Calculated properties

PET-OMat-S (machine-learned potential) predicts that Ti2CoCu (P4/mmm) has a volume of 13.8 Å³ per atom.

SevenNet-0 (machine-learned potential) predicts that PbTi2HfS6 (P4/mmm) (remark: doubtful: it relaxed to a cell whose proportions differ from the given one's by over 8%) has an elastic constant C44 of 6.89 GPa, a Poisson's ratio (Hill average) of 0.406, a longitudinal speed of sound in a polycrystal of 4.271 km/s, a transverse speed of sound in a polycrystal of 1.699 km/s and an elastic Debye temperature of 211.6 K.